ωB97M-V//ωB97X-D3(BJ) gives the gas-phase dissociation SF4Cl⁺ → SF4⁺ + Cl (remark: not checked against measurements) a dissociation energy at 0 K of 2.61 eV.
PBEsol gives the asymmetric 90.0° tilt grain boundary about [110], (-1 1 0)/(0 0 -1) in fcc Cu (remark: not checked against measurements) a grain boundary energy of 0.71 J/m².
scalar-relativistic CCSD(T) predicts that the nitrogen–argon neutral-atom pair in isolation (head-on impact, CM-frame energies, lowest electronic state obtained) (remark: not checked against measurements) has a distance of closest approach (at 1000 eV) of 0.329 Å and a distance of closest approach (at 3000 eV) of 0.1979 Å.
RPBE//rev-vdW-DF2 gives the reaction O2* → 2 O* on Ir(111) precovered with 3.1 acac per nm² (1.61 nm² cell, acac: acetylacetonate) (remark: the layer rearranges into a lower form than its reference; the layer has a lower arrangement that the search missed; the barrier may be far too high, as the path may not begin at the reactant's lowest pose; counts from the reactant's rearranged layer; the top may be too high, as its layer is in a higher form than the reactant's; the search may have missed a lower arrangement of the layer) a reverse activation barrier from the separately adsorbed products of 2.18 eV.
HSE06-D3(BJ)//r2SCAN+rVV10 gives the reaction N-H* + Hf(NMe2)4 → N-Hf(NMe2)3* + HNMe2 (Hf(NMe2)4 = tetrakis(dimethylamido)hafnium) at a full inhibitor layer of 2,2,6,6-tetramethyl-3,5-heptanedione (enol) (bound by Hthd + NH2* → C11H19O2* + NH3; 1.7 per nm²) on a-Si3N4 slab terminated by NH2 (4.3 nm⁻²) and NH (4.3 nm⁻²) (1.16 nm² surface unit cell) (remark: not checked against measurements; from a constrained structure, not a true saddle; its edge-sharing tetrahedra may be unusually reactive; one patch of a glass that a learned potential made; the slab has a lower form) a transition-state energy (relative to the separated reactants) of 5.55 eV, an activation barrier (from the adsorbed state) of 6.24 eV and a shift of the transition-state energy by the inhibitor (inhibited less uninhibited surface, each at its best site) of 6.48 eV.
TASK gives a Si vacancy near the interface of Si3N4 on Si(001) (9.3 Å into the Si from interface 2, at a site bonded to 4 Si) (remark: one site in one model; shallow levels aren't counted; a nearby site is lower; a lower state of another sort isn't counted; the defect moves or rebonds away from this site) a stable charge with the Fermi level at the VBM of Si of 0.00 e and a stable charge with the Fermi level at the CBM of Si of -2 e.
HSE06 gives Ag adatom on a freestanding 2H-WSe2 monolayer (remark: not checked against measurements) a formation energy when neutral (from fcc Ag) of 2.12 eV.
HSE06 gives a chromium dopant on a titanium site (CrTi) in anatase (titanium dioxide) (lowest-energy structure taken separately for each charge) (remark: the supercell may bias an open shell's anisotropy; not checked against measurements) a lowest principal value of the elastic dipole (positive if it expands the crystal) (charge -1, Fermi level at the valence band top) of -2.3 eV, a middle principal value of the elastic dipole (positive if it expands the crystal) (charge -1, Fermi level at the valence band top) of 2.7 eV and a highest principal value of the elastic dipole (positive if it expands the crystal) (charge -1, Fermi level at the valence band top) of 2.7 eV.